Simulation summary

Calculations on monoclinic tin germanide SnGe (C2/m) (under biaxial strain of -2.4% in the (010) plane) with r²SCAN (remark: doubtful) yield a ⟨vF⟩ of 9.587 10⁵ m/s.
Calculations on double perovskite AuAgCs2Cl6 (I4/mmm) ([001] axis strained uniaxially by +2.4%) with GGA-PBEsol (remark: doubtful) yield an ε(0) of 13.6.
Calculations on trigonal MoTiS2Se2 (P3m1) with HSE06+D3(BJ) yield a mean density of states in a window of roughly ±0.2 eV centred on EF of 0.131 states/eV per atom.
With GGA-PBEsol, we obtain for orthorhombic TiWMoCo intermetallic (Imm2) a lowest ω_opt(Γ) (< 0 if imaginary) of 138.7 cm^-1.
With HSE, we obtain for rhombohedral lutetium scandium oxide LuSc3O6 (R-3) a mass per unit volume of 5.183 g/cm³, a ⟨dNN⟩ of 2.079 angstrom, a cell length a of 5.504 angstrom, a lattice parameter c of 14.87 angstrom and a mean Lu-site bond distance (CN = 6) of 2.229 angstrom.
With r2SCAN+D3(BJ), we obtain for monoclinic copper iridium chloride CuIrCl6 (C2/m) a mean density of states in a window of roughly ±0.2 eV centred on EF of 1.051 states/eV per atom.
Calculations on orthorhombic copper zinc tin sulfide Cu2ZnSnS4 (Pmn21) (under biaxial strain of -1.2% in the (010) plane) with GGA-PBEsol (remark: doubtful: the gap is so narrow that the bands may be crossed or inverted) yield a computed electronic band gap of 0.09 eV.
With DFT-LDA, we obtain for CdCu7O8 (P3m1) (-1.5% biaxial strain in the (0001) plane) a computed electronic band gap of 0.00 eV.